{"compound": "pristine (111) facet of Ir", "system": "ordered monolayer of the phosphonic acid C12H11O3P (R-PO(OH)2 → RPO3H* + ½ H2, R = biphenyl-4-yl), 4.49 molecules per nm², 2 per cell", "method": "BEEF-vdW on rev-vdW-DF2 geometries", "remark": "not checked against measurements; a thicker slab probably binds a little more strongly", "monolayer formation energy per molecule from the uncoated substrate and the vapor (negative values favorable) [eV]": -1.04}
{"compound": "CH2CH(CH)O* → CHCH(CH)O* + H* on Rh(100)", "method": "harmonic transition-state theory on r²SCAN+rVV10//rev-vdW-DF2", "remark": "the same calculation in rev-vdW-DF2 missed its lab check on barriers", "log10 kf(200 °C) in s⁻¹": 7.9, "log10 kf(300 °C) in s⁻¹": 8.9, "log10 kf(400 °C) in s⁻¹": 9.5, "log10 of the site-normalized backward rate constant in s⁻¹ at unit coverages, 300 °C": 7.7}
{"compound": "an intermediate of the gas-phase ligand exchange WHBr4 + BH3 → WH2Br3 + BH2Br", "system": "doublet, with both the old and the new bonds", "method": "r²SCAN-D4//ωB97X-D3(BJ)", "remark": "not checked against measurements; strong spin-orbit coupling is left out", "ΔH(298 K) relative to separated reactants [kJ mol⁻¹]": -81.6}
{"compound": "bare Ru(0001)", "system": "one impact of a neutral 50 eV Ar atom, incident along the normal, on a line that passes 0.77 Å from Ru at the top and 1.30 Å from Ru 2.0 Å below the top, slab at 0 K, depths below the host's highest atom, negative above it", "method": "r²SCAN molecular dynamics", "remark": "one trajectory, not a mean", "depth of the projectile at t = 24.4 fs [Å]": -0.84, "depth of the projectile at t = 31.5 fs [Å]": -0.73, "depth of the projectile at t = 48.6 fs [Å]": -1.47, "depth of the projectile at t = 63.4 fs [Å]": -2.54, "depth of the projectile at t = 70.6 fs [Å]": -3.09, "depth of the projectile at t = 85 fs [Å]": -4.17}
{"compound": "bare, unpassivated (001) surface of the C54 polymorph of TiSi2", "system": "Br atom (bonded to Ti of the surface; one of 2 alike) of reacted SiBr4 (split into Br2Si (on Si and Ti) and 2 × Br (on Ti)), coverage 0.64 per nm²", "method": "PBEsol ΔSCF on r²SCAN+rVV10 geometries", "remark": "its lab check passed, but had no case like this; the thin slab distorts; the surface is metastable, as it has a lower form; other products may be lower", "Br 3d5/2 BE (vs. EF, one-point calibration to experiment) [eV]": 68.42}
{"compound": "clean p(2×2)-reconstructed Si0.5Ge0.5(100) surface with asymmetric dimers", "system": "F atom (in FN; bonded to N) of reacted NF3 (split into FN (on Ge and Si), F (on Si) and F (on Ge)), coverage 0.82 per nm²", "method": "r²SCAN ΔSCF on r²SCAN+rVV10 geometries", "remark": "not checked against measurements; one random arrangement of the alloy; other products may be lower; less sure, as electrons probably drifted into a level that the hole pulls down", "F 1s BE shift (reference: F attached to N in NF3 vapor) [eV]": -5.29, "electronic relaxation part of the fluorine 1s XPS shift, referenced to F attached to N in NF3 vapour [eV]": -3.65}
{"compound": "Ti diffusion along the coincidence interface of Cu(111) with two sheets of graphene", "system": "matched at 12:13 surface cells, rotated by 16.1°, graphene strained by -1.5% and -1.5%", "method": "r²SCAN+rVV10", "remark": "the same calculation in r2SCAN missed its lab check; an idealized interface", "energy penalty for substitutional occupancy by Ti relative to its most stable state there [eV]": 0.00, "energy of the Ti–vacancy pair on the Cu lattice sites above the Ti ground-state configuration there [eV]": 0.98, "relative energy of the Ti interstitial or interstitialcy, referenced to the most stable Ti state there [eV]": 0.81}
{"compound": "V_O–H complex near the a-La2O3/a-SiO2 interface", "system": "6.0 Å into the amorphous SiO2 from interface 1", "method": "HSE06", "remark": "one site in one model", "integrated spin density in charge state +1 [Bohr magnetons]": 0.00, "distance from the H atom to its nearest bonded neighbor, Si, in the +1 charge state [Å]": 1.464, "IAO-based partial atomic charge on H at total charge +1 [e]": -0.15}
{"compound": "amorphous 1:2:1 indium-gallium-zinc oxide", "system": "O atom (bonded to 2 In and 2 Ga; 3.10 Å from the defect) at interstitial H (charge +1; as a hydroxyl; nearest metals Ga at 2.3 Å, In at 2.6 Å, Ga at 2.8 Å, Ga at 2.8 Å and Ga at 2.9 Å)", "method": "LAK on r²SCAN geometries", "remark": "such values missed their lab check; a learned potential made the glass; the sign means little, as η is near 1", "¹⁷O quadrupole coupling constant (C_Q) [MHz]": -3.23}
{"compound": "reaction SiH3CH3* → CH3* + SiH3* on Si-terminated NbSi2(10-12) precovered with 7.8 CH3 per nm²", "system": "1.53 nm² cell", "method": "harmonic transition-state theory on RPBE//rev-vdW-DF2", "remark": "the surface itself rearranges; the layer rearranges into a higher form than its reference, and a lower one may exist; the barrier may be far too high, as the path may not begin at the reactant's lowest pose; may include a further rebuilding of the surface; only an estimate, as no saddle converged", "log10 of the site-normalized backward rate constant in s⁻¹ at unit coverages, 300 °C": 2.8}
{"compound": "monoclinic Ga2O3", "system": "nearest-neighbor Cl_O–Fe_Ga pair, charge +1, spin 5/2, on the O site with 3 Ga at a mean 1.91 Å and the Ga site with 6 O at a mean 2.00 Å, about C1 symmetry, nucleus: Cl with 2 Ga at 2.27 to 2.40 Å and 1 Fe at 2.40 Å, part of the defect, 2.4 Å from the atom with the most spin", "method": "PBEsol on HSE06 geometries", "remark": "the isotropic part lacks core polarization; in a test radical the isotropic part was over 25% off the all-electron value", "³⁵Cl isotropic hyperfine coupling constant [MHz]": 7.59, "axial part b of the chlorine-35 hyperfine interaction (where A∥ = a + 2b) [MHz]": 2.67}
{"compound": "bare tetragonal SrTiO3(001), TiO2-ended", "system": "ordered monolayer of the sulfonic acid C8H18O3S (R-SO3H → RSO3* + H*, R = octyl, H* on a surface anion), 3.3 molecules per nm², 1 per cell", "method": "BEEF-vdW on rev-vdW-DF2 geometries", "remark": "not checked against measurements", "monolayer formation energy per molecule from the uncoated substrate and the vapor (negative values favorable) [eV]": -2.85}
{"compound": "RuCl2* + H* → RuCl* + HCl* on RuAl(110) (Al/Ru termination)", "method": "harmonic transition-state theory on optB88-vdW//rev-vdW-DF2", "remark": "the same calculation in rev-vdW-DF2 missed its lab check on barriers; the barrier may be too low, as DFT didn't follow the whole path; the saddle is mainly another motion than the bond's breaking", "log10 of the forward rate constant in s⁻¹ at 200 °C, per site at unit coverages": -7.5, "log10 of the forward rate constant in s⁻¹ at 300 °C, per site at unit coverages": -3.7, "log10 of the forward rate constant in s⁻¹ at 400 °C, per site at unit coverages": -1.0, "log10 of the site-normalized backward rate constant in s⁻¹ at unit coverages, 300 °C": 6.8}
{"compound": "isolated S adatom on Nb(110)", "method": "transition-state theory on PBEsol with r²SCAN+rVV10's prefactor", "remark": "the same calculation in r2SCAN+rVV10 missed its lab check on barriers", "hopping rate per path in the easiest direction at 25 °C [s⁻¹]": 22, "hopping rate per path in the easiest direction at 100 °C [s⁻¹]": 3900, "hopping rate per path in the easiest direction at 250 °C [s⁻¹]": 1.4e+06, "hopping rate per path in the easiest direction at 400 °C [s⁻¹]": 3.6e+07}
{"compound": "4H-SiC", "system": "nearest-neighbor As_Si–Vac_Si pair, on the hexagonal site of Si and the quasi-cubic site of Si, net spin 1 μB at charge -2 and 0 μB at charge -3, in a metastable form at charge -2", "method": "HSE06", "(-2/-3) defect level above the top of the valence band [eV]": 2.71, "(-2/-3) defect level below the bottom of the conduction band [eV]": 0.43}
{"compound": "rutile-type TiO2 with 2 substitutional Ga on the Ti sublattice and 1 vacancy on the O sublattice per 8-formula-unit cell", "system": "lowest arrangement found, (110) film clamped to the lattice of IrO2, space group P1, the ideal rutile cell's axes a ≤ b", "method": "PBEsol", "remark": "not checked against measurements; for one orientation of the dopants; the film keeps a shear from its dopants' order", "unit-cell dimension a [Å]": 4.472, "cell length b [Å]": 4.493, "c lattice parameter [Å]": 3.155}
{"compound": "TiAl", "space_group": "P4/mmm", "system": "free-standing (111) slab, 1.16 nm thick,, indices of the four-atom cell, 5 atomic layers, 300 K, current along [1-10]", "method": "RPBE on rescaled r²SCAN geometries", "remark": "not checked against measurements", "G_ball/W [G₀/nm]": 7.44, "conductance per unit cross-section in the ballistic limit [×10¹⁵ S/m²]": 0.493, "specific ballistic conductance (G/A) divided by its bulk value": 0.585, "electrical conductivity normalized to the bulk value for the same constant relaxation time": 0.412, "relative contribution of the majority spin channel to the total ballistic conductance [%]": 50}
{"compound": "bixbyite In2O3", "space_group": "Ia-3", "system": "Mn_In center, on the In site with 6 O neighbours at a mean 2.19 Å, net spin 3 μB at charge +1 and 4 μB at charge 0, in a metastable form at charge +1", "method": "r2SCAN", "total mass-weighted distortion ΔQ (+1/0) [amu^½ Å]": 2.39, "maximum displacement of any atom between the q = +1 and q = 0 geometries [Å]": 0.28}
{"compound": "monoclinic HfO2", "space_group": "P21/c", "system": "Si on Hf's site next to interstitial Cu, charge 0, spin 1/2, about C1 symmetry, nucleus: O with 3 Hf at 2.04 to 2.21 Å and 1 Cu at 2.22 Å, 2.22 Å from the atom with the most spin", "method": "PBEsol on HSE06 geometries", "¹⁷O isotropic hyperfine coupling constant [MHz]": -28.1, "¹⁷O anisotropic HFCC A_aniso (A∥ = A_iso + 2A_aniso) [MHz]": -4.37, "¹⁷O quadrupole coupling constant [MHz]": -0.69, "net unpaired spin inside the atomic Voronoi polyhedron [electrons]": 0.033}
{"compound": "amorphous 2:1:3 indium-gallium-zinc oxide", "system": "Zn atom (bonded to 4 O; 2.87 Å from the defect) at an O vacancy holding two H (charge +2; as one H on metal and a hydroxyl; the missing O was bonded to 3 In and 1 Zn; nearest metals In at 2.0 Å, Zn at 2.3 Å, In at 2.4 Å, In at 2.8 Å and Zn at 2.8 Å)", "method": "HSE06 on r²SCAN geometries", "remark": "such values missed their lab check; a learned potential made the glass; the sign means little, as η is near 1", "QCC C_Q for Zn-67 [MHz]": -23.0}
{"compound": "pristine silver (111) substrate", "system": "Cl atom (in Cl3Ti; bonded to Ti; one of 3 alike) of the adsorbed product of the step TiCl4 → TiCl3* + Cl*, coverage 0.87 per nm²", "method": "r²SCAN ΔSCF on r²SCAN+rVV10 geometries", "remark": "not checked against measurements; the product may have lower forms", "BE(Cl 2p3/2) + Φ(adsorbate-free surface) − BE(Cl 2p3/2, Cl bonded to Ti in TiCl4 gas) [eV]": -2.80, "Cl 2p3/2 BE shift, initial-state part (adsorbate-free surface WF added, reference: Cl bonded to Ti in gas-phase TiCl4) [eV]": -0.41, "electronic relaxation part of the work-function-corrected chlorine 2p3/2 XPS shift vs. Cl attached to Ti in TiCl4 vapour (Φ of the adsorbate-free surface added) [eV]": -2.39}
{"compound": "(100)-oriented orthorhombic Hf0.5Zr0.5O2 on amorphous SiO2", "system": "Zr atom (bonded to 6 O at 2.02 to 2.52 Å and 1 F at 2.12 Å; bonded to the added F; 1.4 Å into the orthorhombic Hf0.5Zr0.5O2 from the interface) at an O vacancy with added F (charge +1; 0.4 Å into the orthorhombic Hf0.5Zr0.5O2 from the interface) in a stack", "method": "HSE06 ΔSCF", "remark": "atoms' shifts narrowly missed their lab check; one small model of the interface; the alloy is an ordered stand-in", "ΔBE Zr 3d vs. the mean reference line in pristine orthorhombic Hf0.5Zr0.5O2 [eV]": 0.79}
{"compound": "amorphous In-Ga-Zn oxide (In:Ga:Zn = 1:1:2)", "system": "O atom (bonded to 1 Ga and 2 Zn; 3.01 Å from the defect) at an O vacancy (charge +2; the missing O was bonded to 2 In and 2 Zn; nearest metals Zn at 1.8 Å, In at 2.3 Å, In at 2.3 Å, Zn at 2.8 Å and Ga at 3.3 Å)", "method": "r2SCAN", "remark": "such values missed their lab check; a learned potential made the glass; the sign means little, as η is near 1", "¹⁷O quadrupole coupling constant (C_Q) [MHz]": 3.55, "EFG asymmetry parameter η": 0.95}
{"compound": "a-GaZnO (Ga:Zn = 1:1)", "system": "Ga atom (bonded to 4 O and 1 H; to 4 O without the defect; 1.86 Å from the defect) at an O vacancy with one H 2.4 Å away (charge -1; as H on metal; the missing O was bonded to 1 Ga and 2 Zn; the metals nearest to the vacant site are Ga at 1.4 Å, Zn at 1.6 Å, Zn at 1.7 Å, Ga at 3.3 Å and Ga at 3.4 Å)", "method": "LAK on r²SCAN geometries", "remark": "such values missed their lab check; a learned potential made the glass; metals trap two of the electrons", "⁷¹Ga QCC (C_Q) [MHz]": -21.8}
{"compound": "Ru at the Mo(110)/TiN(111) coincidence interface with N-terminated TiN", "system": "one solute atom per 0.98 nm², matched at 14:13 surface cells, rotated by 0.8°, TiN strained by 0.2% and -2.7%", "method": "RPBE", "remark": "not checked against measurements; an idealized interface, with no sites tried inside the TiN", "segregation energy at the most stable site, relative to a substitutional site in bulk Mo (negative = favorable segregation) [eV]": -0.57}
{"compound": "a-InGaO (In:Ga = 1:2)", "system": "O atom (neighbours Ga at 1.87 Å (which has 4 O), In at 2.11 Å (5 O), In at 2.19 Å (6 O); 2.53 Å from the defect) at an O vacancy (charge +2; the missing O was bonded to 3 Ga; nearest metals Ga at 1.9 Å, Ga at 2.2 Å, Ga at 2.6 Å, In at 2.8 Å and Ga at 3.1 Å)", "method": "HSE06 ΔSCF on r²SCAN geometries", "remark": "not checked against measurements; a learned potential made the glass; includes a lasting rearrangement of the glass; without the cell's charged background, about 0.2 eV higher per unit of positive charge", "O 1s chemical shift in binding energy, referenced to the average of all O sites in the defect-free film [eV]": 0.32}
{"compound": "pristine molybdenum (110) substrate", "system": "surface Mo atom (bonded to 10 Mo, and to 2 C of the adsorbate; 0.1 Å above the adsorbate-free surface's top heavy atom; one of 2 alike) beside intact adsorbed Ru(EtCp)2, coverage 0.89 per nm²", "method": "PBEsol ΔSCF on r²SCAN+rVV10 geometries", "remark": "its lab check passed, but had no case like this; partly dissociated, with a bond stretched by over 18%", "Mo 3d5/2 BE (vs. EF, one-point calibration to experiment) [eV]": 227.69, "Mo 3d5/2 relative binding energy (substrate line set to zero) [eV]": -0.21}
{"compound": "H-covered Si(001)-2×1, strained by +1.5% in its plane", "system": "reaction Si3H8(g) + H* → SiH3* + Si2H6(g) (exchange with a surface group; the molecule's Si atom gives one of its own H atoms to the leaving group, and takes the surface's) at a surface Si atom, 2.44 nm² cell", "method": "transition-state theory on HSE06-D3(BJ)//r²SCAN+rVV10", "remark": "not checked against measurements", "log10 of the rate constant in s⁻¹ from the adsorbed state at 800 °C": 4.0, "log10 of the rate constant in s⁻¹ from the adsorbed state at 1000 °C": 5.5}
{"compound": "HF2⁻-induced splitting of Si(OH)3-Ge(GeH3)3 (SiGe model cluster) at its Si–Ge bond under aqueous conditions", "system": "3 further explicit waters, etchant at 1 mol/L, associative path", "method": "LC-ωPBE-D3(BJ)/SMD//B3LYP-D4", "remark": "this method missed its lab check", "Gibbs free energy of the reactant complex relative to the separated reactants at 25 °C [kJ mol⁻¹]": 2.8, "Gibbs free energy of the first transition state (Si-F bond formation) relative to the separated reactants at 25 °C [kJ mol⁻¹]": 58.0, "ΔG of the first intermediate (adduct) vs. separated reactants at 25 °C [kJ mol⁻¹]": 28.3, "free energy of the second transition state (Si–Ge bond breaking) relative to the isolated reactants at 25 °C [kJ mol⁻¹]": 48.4, "free energy of intermediate 2, with the bond cleaved and a new group on the centre, relative to the isolated reactants at 25 °C [kJ mol⁻¹]": 21.4, "free energy of the third transition state (3 hydrogen transfers) relative to the isolated reactants at 25 °C [kJ mol⁻¹]": 39.3}
{"compound": "an extra Ir atom in organosilicate glass (SiCOH) with one methyl group to three Si", "system": "charge +1, mean over cells", "method": "r2SCAN", "remark": "the glass is a bond-switching model; a saddle is unconfirmed; an electronic state is unsure", "Bader atomic charge of Ir at the TS of the hop [e]": 0.59, "M_tot (migration transition state) [Bohr magnetons]": 0.7, "Ir nearest-neighbor distance at the top of the migration barrier [Å]": 1.52, "elastic strain energy of the glass network at the migration transition state [eV]": 7.67}
{"compound": "amorphous InGaZnO4 (cooled at 270 K/ps)", "system": "O atom (bonded to 1 Ga and 3 Zn; 2.44 Å from the defect) at interstitial H (charge +1; as a hydroxyl; nearest metals Zn at 2.3 Å, Zn at 2.6 Å, In at 2.7 Å, Ga at 2.7 Å and Zn at 2.7 Å)", "method": "r2SCAN", "remark": "such values missed their lab check; a learned potential made the glass; the sign means little, as η is near 1", "¹⁷O quadrupole coupling constant (C_Q) [MHz]": -1.56, "EFG asymmetry parameter η": 0.92}
{"compound": "corundum (Al2O3)", "system": "nearest-neighbor Si_Al–Si_Al pair, charge -2, C3 symmetry", "method": "r2SCAN", "interatomic distance d_Si–O from the defect Si, averaged over 3 adjacent O atoms [Å]": 1.635, "net μ_spin [Bohr magnetons]": 0}